{"compound": "WSiC2", "space_group": "P3m1", "system": "+2.25% biaxial strain in the (0001) plane", "method": "GGA-PBEsol", "lattice parameter a [Å]": 3.159, "cell parameter along the c axis [Å]": 5.524, "crystal density [g/cm3]": 8.207, "average nearest-neighbor distance ⟨d_NN⟩ [Å]": 1.951, "minimum first-shell distance around C [Å]": 1.911, "maximum distance from C to its first-shell neighbors [Å]": 2.095}
{"compound": "monoclinic GaIn₂N₃", "space_group": "No. 6", "system": "+2.4% [010] uniaxial strain", "method": "GFN1-xTB (tight binding)", "E(ε) − E(0) [meV/atom]": 2.563, "uniaxial stress (tension positive) [GPa]": 2.294}
{"compound": "tetragonal Cs₂SiBrI₅", "space_group": "No. 107", "method": "PET-OMAD-S (machine-learned potential)", "remark": "without LO-TO splitting", "highest-frequency Γ mode without LO–TO splitting [cm^-1]": 308}
{"compound": "rhombohedral zinc tin trioxide", "space_group": "No. 155", "system": "biaxially strained by +2% in the (0001) plane, cell otherwise fixed", "method": "GGA-PBEsol", "average nearest-neighbor distance ⟨d_NN⟩ [Å]": 2.060, "minimum first-shell distance around Sn [Å]": 2.062, "maximum distance from Sn to its first-shell neighbors [Å]": 2.163}
{"compound": "InGaSeTe", "system": "sheet", "method": "HSE06@PBE", "theoretical E_g (direct) [eV]": 2.480}
{"compound": "germanium(II) telluride", "system": "2D sheet", "method": "r²SCAN", "electron affinity [eV]": 3.40}
{"compound": "strontiofluorite (strontium difluoride)", "method": "GGA-PBEsol", "remark": "without LO-TO splitting", "highest-frequency Γ mode without LO–TO splitting [cm^-1]": 284, "experimental value": "highest zone-centre phonon 383 cm⁻¹ (fluorite, 300 K)"}
{"compound": "monoclinic Ge₅SnSiC₅", "space_group": "No. 6", "system": "-1% [010] uniaxial strain", "method": "MACE-MPA-0 (machine-learned potential)", "E(ε) − E(0) [meV/atom]": 0.557, "uniaxial stress (tension positive) [GPa]": -1.263}
{"compound": "CrWCN", "space_group": "P3m1", "method": "GGA-PBEsol", "ΔH_f [eV per atom]": -0.39}
{"compound": "trigonal Al₄TeSeS₂", "space_group": "No. 156", "system": "+1% [112̄0] uniaxial strain", "method": "MACE-MPA-0+D3(BJ) (machine-learned potential)", "volume per atom [Å³ per atom]": 25.0}
{"compound": "cubic nickel orthogermanate", "space_group": "No. 227", "system": "biaxially strained by +1.6% in the (001) plane, cell otherwise fixed", "method": "GGA-PBEsol", "remark": "doubtful", "electron band mass [mₑ]": 0.72}
{"compound": "monoclinic AlGa₆P₂As₅", "space_group": "No. 8", "system": "+0.5% [100] uniaxial strain", "method": "GGA-PBE", "lattice parameter a [Å]": 17.56, "lattice constant b [Å]": 4.011, "cell parameter along the c axis [Å]": 9.823, "crystal density [g/cm3]": 4.569, "average nearest-neighbor distance ⟨d_NN⟩ [Å]": 2.437, "minimum first-shell distance around Al [Å]": 2.394}